Relaxed structures from a DFT study of interstitial F in In2O3 (Ia-3)

They can include metastable forms and reference structures, such as a clean host or a free molecule. Learned potentials proposed many of the starting structures, and made any amorphous part.

A periodic cell (FIn64O96, charge +1, net moment 2 μB), relaxed in HSE06:
161
Lattice="0 -10.157 -10.157 0 -10.157 10.157 -10.157 0 10.157" pbc="T T T"
In -2.17 -10.157 -7.62
O -0.947 -11.579 -6.391
O -1.425 -8.822 -6.036
In -2.539 -12.354 -5.085
In -4.952 -10.03 -5.069
In -0.042 -5.127 -5.067
In -0.016 -10.141 -5.039
O -1.443 -13.919 -4.122
O -3.602 -8.782 -4.06
O -4.081 -11.574 -3.73
O -0.993 -6.51 -3.73
O -1.336 -11.146 -3.639
In -0.056 -12.766 -2.921
In -2.206 -15.259 -2.529
In -2.89 -10.176 -2.512
In -2.209 -5.069 -2.53
In -5.085 -12.703 -2.205
In -0.001 -7.586 -2.203
O -1.364 -9.155 -1.453
O -3.727 -14.261 -1.417
O -6.415 -11.129 -1.423
O -0.965 -13.813 -1.344
O -4.121 -8.736 -1.333
O -0.979 -3.651 -1.329
O -1.411 -16.581 -0.973
O -3.661 -11.503 -0.959
O -1.429 -6.412 -0.97
In -5.074 -15.226 0.004
In 0 -15.234 0.01
In -2.538 -13.039 0.014
In -7.62 -12.353 0.003
In -5.091 -10.161 0.012
In -0.1 -10.072 -0.039
In -2.579 -7.933 -0.004
In -5.082 -5.085 0.01
In -0.01 -5.066 0.01
In -2.535 -2.881 0.012
O -3.652 -16.576 0.97
O -1.413 -11.485 0.965
O -6.514 -8.818 0.98
O -3.673 -6.411 0.981
O -1.415 -1.345 0.983
O -0.958 -18.9 1.342
O -1.016 -8.695 1.33
O -4.119 -3.649 1.342
O -1.335 -14.252 1.414
O -4.106 -13.814 1.351
O -6.055 -11.582 1.362
O -8.813 -11.127 1.42
O -3.751 -9.183 1.426
O -6.433 -6.054 1.425
O -1.351 -4.104 1.439
In -5.095 -7.622 2.205
In -2.878 -15.234 2.532
In -7.281 -10.17 2.549
In -2.21 -10.154 2.54
In -2.891 -5.082 2.545
In -5.083 -12.705 2.891
In -10.154 -7.64 2.889
In -0.032 -7.586 2.872
In -5.051 -2.565 2.901
O -1.372 -16.24 3.645
O -4.137 -16.685 3.742
O -6.419 -14.264 3.667
O -0.965 -11.579 3.711
O -3.74 -11.143 3.661
O -8.819 -9.231 3.689
O -6.05 -8.755 3.741
O -4.116 -6.5 3.737
O -1.354 -6.046 3.663
O -6.455 -4.106 3.658
O -3.709 -0.953 3.651
O -9.181 -13.798 3.759
O -3.655 -13.907 4.108
O -6.525 -11.506 4.146
O -1.423 -8.823 4.099
O -8.749 -6.478 4.115
O -3.661 -3.741 4.111
O -6.127 -1.584 4.634
In -2.541 -17.416 5.071
In -5.079 -15.239 5.079
In -7.607 -13.061 5.101
In -2.532 -12.362 5.074
In -5.068 -10.165 5.081
In -7.608 -7.975 5.076
In -2.54 -7.286 5.077
In -5.094 -5.086 5.082
In -7.727 -2.986 5.086
O -6.505 -16.579 6.041
O -3.654 -8.82 6.048
O -1.439 -13.899 6.067
O -6.5 -6.438 6.05
O -8.711 -11.507 6.203
O -6.052 -13.823 6.439
O -4.105 -11.583 6.427
O -9.174 -8.735 6.436
O -0.966 -6.511 6.421
O -6.057 -3.703 6.445
O -6.394 -19.315 6.484
O -3.744 -16.199 6.503
O -8.82 -14.277 6.495
O -1.342 -11.128 6.477
O -6.394 -9.182 6.51
O -3.731 -6.056 6.495
O -8.849 -4.149 6.522
In -5.082 -17.754 7.295
In -0.015 -12.694 7.286
In -5.06 -7.609 7.278
In -7.277 -15.245 7.618
In -2.868 -10.155 7.608
In -7.268 -5.082 7.625
In -7.896 -10.071 7.661
In -10.144 -17.786 7.948
In -5.06 -12.702 7.96
O -8.815 -16.199 8.74
O -9.169 -11.592 8.734
O -1.332 -9.189 8.733
O -8.82 -6.033 8.739
O -6.056 -16.648 8.821
O -3.739 -14.264 8.751
O -6.416 -11.126 8.789
O -4.09 -8.735 8.812
O -6.043 -6.492 8.813
O -9.181 -1.425 8.819
O -8.725 -18.972 9.16
O -6.482 -13.893 9.188
O -3.654 -11.501 9.193
O -8.754 -8.788 9.179
O -6.498 -3.732 9.201
In -7.624 -7.226 10.143
In -10.145 -0.004 10.148
In -7.626 -17.438 10.159
In -7.527 -12.385 10.196
In -5.035 -10.152 10.169
In -2.523 -7.958 10.156
O -8.721 -13.863 11.14
O -6.479 -8.772 11.055
O -8.74 -3.733 11.142
O -8.834 -11.058 11.263
O -9.195 -16.661 11.499
O -9.191 -6.49 11.497
O -6.056 -11.521 11.617
O -3.723 -9.178 11.583
O -6.422 -6.045 11.585
In -5.072 -7.615 12.338
In -10.104 -12.68 12.365
In -10.15 -2.533 12.364
In -7.387 -10.028 12.524
In -7.984 -15.267 12.708
In -7.96 -5.069 12.701
F -8.088 -11.746 13.564
O -8.843 -9.121 13.743
O -6.08 -8.839 13.84
O -9.294 -13.969 13.884
O -8.73 -6.409 14.26
In -10.126 -10.184 15.199
In -7.619 -7.962 15.221
In -10.156 -5.096 15.23
O -8.743 -11.527 16.231
O -9.168 -8.754 16.546
In -7.942 -10.171 17.753

A periodic cell (FIn64O96, net moment 1 μB), relaxed in HSE06:
161
Lattice="0 -10.157 -10.157 0 -10.157 10.157 -10.157 0 10.157" pbc="T T T"
In -2.178 -10.158 -7.633
O -0.967 -11.585 -6.428
O -1.425 -8.821 -6.054
In -2.531 -12.351 -5.086
In 0.001 -10.162 -5.086
In -4.952 -10.026 -5.069
In -0.038 -5.124 -5.068
O -1.422 -13.897 -4.118
O -3.603 -8.775 -4.064
O -4.078 -11.573 -3.729
O -1.34 -11.127 -3.663
O -0.992 -6.509 -3.729
In 0.001 -12.703 -2.907
In -2.192 -15.238 -2.54
In -2.875 -10.173 -2.519
In -2.211 -5.071 -2.531
In -5.079 -12.703 -2.206
O -3.729 -14.263 -1.42
O -0.967 -13.815 -1.352
O -6.413 -11.128 -1.432
O -1.361 -9.162 -1.443
O -4.115 -8.731 -1.338
O -0.982 -3.652 -1.335
O -1.414 -16.58 -0.976
O -3.657 -11.503 -0.966
O -1.427 -6.414 -0.974
In -0.055 -10.148 -0.07
In -5.074 -15.23 -0.001
In -0.003 -15.221 0.005
In -2.528 -13.042 0.007
In -7.616 -12.352 -0.003
In -5.081 -10.157 0
In -2.555 -7.945 0.002
In -0.009 -5.073 0.002
In -2.541 -2.882 0.004
O -3.654 -16.577 0.968
O -1.427 -11.496 0.973
O -6.507 -8.811 0.967
O -3.671 -6.41 0.972
O -1.416 -1.344 0.962
O -0.963 -18.896 1.332
O -4.105 -13.816 1.344
O -6.046 -11.578 1.339
O -0.995 -8.716 1.326
O -4.118 -3.647 1.344
O -1.335 -14.254 1.421
O -8.809 -11.129 1.417
O -3.746 -9.182 1.423
O -6.434 -6.049 1.425
O -1.354 -4.107 1.425
In -5.088 -7.618 2.196
In -2.877 -15.232 2.529
In -7.269 -10.164 2.535
In -2.192 -10.153 2.531
In -2.89 -5.081 2.541
In -5.071 -12.696 2.879
In -10.153 -7.634 2.879
In -0.03 -7.593 2.871
In -5.064 -2.556 2.896
O -1.37 -16.236 3.645
O -8.813 -9.208 3.647
O -3.713 -0.947 3.647
O -4.135 -16.68 3.738
O -6.419 -14.261 3.653
O -9.185 -13.81 3.728
O -0.956 -11.575 3.727
O -3.723 -11.135 3.657
O -6.046 -8.745 3.733
O -4.112 -6.499 3.734
O -1.352 -6.043 3.66
O -6.451 -4.111 3.663
O -3.651 -13.902 4.104
O -6.486 -11.505 4.1
O -1.422 -8.819 4.105
O -8.748 -6.468 4.115
O -3.66 -3.737 4.108
O -6.088 -1.607 4.678
In -2.535 -17.418 5.067
In -5.082 -15.228 5.075
In -7.615 -13.038 5.068
In -2.53 -12.355 5.073
In -5.072 -10.165 5.074
In -7.617 -7.984 5.076
In -2.537 -7.282 5.079
In -5.087 -5.09 5.082
In -7.71 -2.992 5.109
O -6.501 -16.571 6.043
O -8.729 -11.5 6.021
O -3.661 -8.818 6.045
O -6.5 -6.447 6.047
O -1.437 -13.896 6.065
O -6.052 -13.809 6.426
O -4.105 -11.582 6.425
O -9.192 -8.738 6.413
O -0.962 -6.504 6.418
O -6.394 -19.306 6.489
O -3.743 -16.194 6.497
O -8.811 -14.265 6.489
O -1.342 -11.125 6.485
O -6.419 -9.206 6.501
O -3.728 -6.058 6.497
O -8.847 -4.151 6.53
O -6.051 -3.721 6.457
In -5.079 -17.745 7.296
In -0.016 -12.692 7.288
In -5.077 -7.627 7.271
In -7.279 -15.224 7.616
In -7.966 -10.158 7.61
In -2.876 -10.157 7.609
In -7.265 -5.093 7.629
In -10.147 -17.777 7.952
In -5.08 -12.692 7.964
In -10.155 -7.608 7.952
O -8.815 -16.197 8.737
O -3.747 -14.262 8.746
O -1.336 -9.187 8.727
O -8.821 -6.036 8.735
O -6.057 -16.636 8.818
O -9.193 -11.576 8.752
O -6.419 -11.12 8.769
O -4.099 -8.74 8.809
O -6.042 -6.497 8.811
O -9.183 -1.422 8.824
O -8.726 -18.968 9.167
O -6.507 -13.875 9.192
O -3.657 -11.501 9.191
O -8.745 -8.793 9.161
O -6.496 -3.733 9.2
In -7.632 -12.332 10.144
In -2.531 -7.958 10.146
In -7.63 -7.247 10.133
In -10.146 0 10.146
In -7.626 -17.428 10.156
In -5.096 -15.224 10.167
In -5.058 -10.162 10.168
O -8.729 -13.863 11.141
O -6.481 -8.77 11.065
O -8.742 -3.734 11.124
O -8.854 -11.044 11.396
O -9.195 -16.655 11.495
O -9.191 -6.492 11.494
O -6.064 -11.522 11.606
O -3.728 -9.178 11.572
O -6.424 -6.047 11.577
In -5.075 -7.616 12.336
In -10.153 -2.538 12.346
In -10.093 -12.661 12.372
In -7.392 -10.032 12.54
In -7.986 -15.253 12.705
In -7.962 -5.073 12.692
F -8.009 -11.731 13.654
O -8.837 -9.107 13.78
O -6.076 -8.831 13.847
O -9.286 -13.953 13.892
O -8.73 -6.401 14.262
In -10.12 -10.179 15.208
In -7.62 -7.952 15.228
In -10.153 -5.077 15.231
O -8.741 -11.528 16.25
O -9.169 -8.749 16.562
In -7.941 -10.165 17.757

A periodic cell (FIn64O96, charge -1), relaxed in HSE06:
161
Lattice="0 -10.157 -10.157 0 -10.157 10.157 -10.157 0 10.157" pbc="T T T"
In -2.173 -10.159 -7.621
O -0.942 -11.589 -6.423
O -1.413 -8.825 -6.045
In -2.522 -12.349 -5.079
In -5.032 -10.141 -5.059
In -0.015 -5.122 -5.059
O -1.415 -13.897 -4.112
O -3.638 -8.809 -4.089
O -4.067 -11.582 -3.707
O -1.329 -11.127 -3.661
O -0.984 -6.516 -3.728
In -2.191 -15.239 -2.535
In -2.871 -10.167 -2.528
In -2.202 -5.078 -2.532
In -5.072 -12.701 -2.197
O -3.726 -14.266 -1.414
O -0.966 -13.818 -1.35
O -6.411 -11.126 -1.414
O -1.345 -9.171 -1.435
O -4.103 -8.735 -1.336
O -0.972 -3.657 -1.331
O -1.413 -16.584 -0.971
O -3.649 -11.503 -0.952
O -1.42 -6.417 -0.971
In -5.075 -15.236 0.002
In -2.522 -13.041 0.016
In -7.613 -12.352 0.002
In -10.15 -10.16 0.003
In -5.074 -10.159 0.004
In -0.014 -10.14 -0.041
In -2.542 -7.953 0.003
In -2.538 -2.884 0.008
O -3.66 -16.585 0.972
O -1.402 -11.497 0.975
O -6.5 -8.812 0.969
O -3.663 -6.416 0.973
O -1.413 -1.348 0.971
O -0.961 -18.897 1.342
O -4.108 -13.818 1.349
O -6.046 -11.58 1.345
O -0.989 -8.72 1.333
O -1.344 -14.264 1.419
O -8.806 -11.13 1.426
O -3.742 -9.182 1.424
O -6.428 -6.05 1.427
O -1.342 -4.112 1.427
O -4.105 -3.654 1.355
In -5.081 -7.616 2.198
In -2.876 -15.239 2.538
In -7.266 -10.165 2.54
In -2.206 -10.16 2.54
In -2.885 -5.079 2.546
In -5.075 -12.699 2.886
In -10.151 -7.632 2.889
In -0.006 -7.607 2.877
In -5.054 -2.529 2.909
O -8.807 -9.212 3.649
O -4.122 -16.663 3.735
O -1.367 -16.244 3.657
O -6.418 -14.265 3.658
O -9.182 -13.812 3.733
O -1.072 -11.6 3.731
O -3.768 -11.123 3.654
O -6.044 -8.741 3.733
O -4.11 -6.5 3.738
O -1.346 -6.051 3.66
O -6.448 -4.105 3.66
O -3.667 -0.962 3.666
O -3.659 -13.901 4.112
O -6.5 -11.505 4.108
O -1.409 -8.828 4.106
O -8.739 -6.488 4.119
O -3.649 -3.742 4.117
In -7.654 -2.85 5.029
In -2.546 -17.44 5.071
In -10.152 -15.235 5.077
In -5.078 -15.238 5.079
In -7.613 -13.045 5.073
In -2.547 -12.362 5.09
In -10.145 -10.167 5.072
In -5.076 -10.161 5.078
In -7.609 -7.981 5.079
In -2.53 -7.287 5.077
In -5.09 -5.071 5.082
O -8.722 -11.505 6.026
O -6.493 -6.432 6.05
O -6.498 -16.57 6.056
O -1.434 -13.905 6.073
O -3.655 -8.816 6.05
O -6.043 -13.811 6.426
O -4.104 -11.578 6.429
O -9.185 -8.742 6.413
O -0.966 -6.5 6.422
O -6.047 -3.662 6.428
O -6.407 -19.322 6.518
O -3.737 -16.209 6.503
O -8.806 -14.267 6.497
O -1.327 -11.133 6.492
O -6.415 -9.194 6.498
O -3.727 -6.052 6.496
O -8.815 -4.106 6.486
In -5.077 -17.77 7.285
In -10.153 -12.702 7.257
In -5.072 -7.617 7.275
In -7.271 -15.23 7.622
In -7.962 -10.161 7.606
In -2.867 -10.161 7.613
In -7.27 -5.065 7.606
In -10.15 -17.782 7.951
In -5.075 -12.692 7.969
In -10.144 -7.609 7.955
O -8.811 -16.201 8.738
O -3.739 -14.265 8.747
O -6.413 -11.121 8.733
O -1.338 -9.188 8.738
O -8.809 -6.032 8.732
O -6.046 -16.648 8.822
O -9.192 -11.572 8.751
O -4.103 -8.742 8.811
O -6.046 -6.495 8.81
O -9.188 -1.427 8.851
O -8.733 -18.965 9.187
O -6.501 -13.884 9.189
O -3.655 -11.5 9.194
O -8.73 -8.788 9.151
O -6.493 -3.732 9.192
In -7.625 -12.329 10.138
In -7.62 -17.426 10.159
In -10.155 -15.221 10.168
In -5.088 -15.224 10.172
In -5.084 -10.156 10.174
In -2.538 -7.964 10.156
In -7.611 -7.278 10.156
In -10.153 -5.077 10.157
O -8.733 -13.864 11.133
O -6.492 -8.81 11.131
O -8.731 -3.736 11.13
O -8.782 -11.029 11.389
O -9.19 -16.662 11.496
O -6.05 -11.578 11.532
O -9.186 -6.496 11.494
O -3.723 -9.189 11.577
O -6.422 -6.046 11.577
In -10.147 -2.541 12.35
In -10.102 -12.658 12.389
In -5.089 -7.633 12.354
In -7.982 -15.257 12.709
In -7.305 -10.209 12.738
In -7.959 -5.079 12.696
F -8.677 -11.634 13.761
O -8.804 -9.082 13.796
O -9.282 -14.006 13.866
O -6.048 -8.753 13.899
O -8.727 -6.387 14.272
O -6.305 -11.53 14.366
In -10.089 -10.222 15.173
In -7.614 -7.949 15.236
O -8.712 -11.507 16.313
O -9.179 -8.746 16.567
In -10.152 -12.698 17.446
In -7.95 -10.148 17.788
